According to PET-OMAD-S (machine-learned potential), the (100) face of La₂RhAl₄Ge₂ (I4/mmm, #139) (6.4 Å thick film) has a surface formation energy of 1.1 J/m².
According to HSE06, the (001) face of WMo₂O₆ (P4₂/mnm, #136) (8.1 Å thick film) (remark: doubtful: it includes the strain energy of another functional's geometry) has a surface formation energy of 1.2 J/m².
At the PBEsol level, the (101) surface of PtIn2 (I4/mcm) (10.6 Å film) shows a surface formation energy of 0.9 J/m².
According to HSE06, the (010) face of TiRh₂ (Pnma, #62) (8.2 Å thick film) (remark: doubtful: it includes the strain energy of another functional's geometry) has a surface formation energy of 2.4 J/m².
At the r2SCAN level, the (010) surface of CaMg2Cu2 (Cmc21) (9.0 Å film) shows a surface formation energy of 0.6 J/m².
According to LDA, the (100) face of Ba₂OHI (C2/m, #12) (6.1 Å thick film) (remark: doubtful: it includes the strain energy of another functional's geometry) has a surface formation energy of 0.4 J/m².
At the PBEsol level, the (110) face of Zr₄MnRh₃ (P4/mmm, #123) (11.4 Å thick film) shows a surface formation energy of 1.8 J/m².
At the SevenNet-l3i5 (machine-learned potential) level, the (110) face of ordered Ta₀.₂Nb₀.₈Mo (P4/mmm, #123) (4.5 Å thick film) shows a surface formation energy of 2.2 J/m².
According to PBEsol, the (100) surface of RuPt4Pd3 (I4/mmm) (9.7 Å film) has a surface formation energy of 2.3 J/m².
According to r2SCAN+SOC, the (101) face of Sc₃Au₂Cu (P4/mmm, #123) (12.6 Å thick film) (remark: doubtful: it includes the strain energy of another functional's geometry) has a surface formation energy of 1.6 J/m².
According to r2SCAN, the (001) face of Zr₂Ti₄MoN₇ (C2/m, #12) (13.5 Å thick film) (remark: doubtful: it includes the strain energy of another functional's geometry) has a surface formation energy of 2.0 J/m².
According to PBEsol, the (001) face of Mo₂PtPd₆ (C2/m, #12) (11.6 Å thick film) has a surface formation energy of 2.6 J/m².
According to HSE06, the (010) face of Ti₃Ru (Cmcm, #63) (4.4 Å thick film) (remark: doubtful: it includes the strain energy of another functional's geometry) has a surface formation energy of 2.2 J/m².
According to PBEsol, the (110) face of TiMn₂Sb (Fm3̄m, #225) (6.4 Å thick film) (remark: doubtful) has a surface formation energy of 1.9 J/m².
At the r2SCAN+SOC level, the (101) face of CaAu₄Ag₂ (I4/mmm, #139) (4.3 Å thick film) (remark: doubtful: it includes the strain energy of another functional's geometry) shows a surface formation energy of 1.0 J/m².
According to EAM (force field), the (101̄0) face of Au₂Cu (P6̄2m, #189) (19.5 Å thick film) has a surface formation energy of 1.3 J/m².